Computed values

4H-SiC (P63mc), S on Si's site, 4H polytype, charge -1, spin 1/2, on the quasi-cubic site of Si, about Cs symmetry, nucleus: C with 4 Si at 1.88 to 1.92 Å, 3.14 Å from the atom with the most spin by DD-PBE0 on HSE06 geometries → isotropic ¹³C hyperfine coupling constant 43.8 MHz, dipolar ¹³C hyperfine coupling constant T (A∥ = a_iso + 2T) 0.90 MHz, Voronoi spin population of the atom 0.013 electrons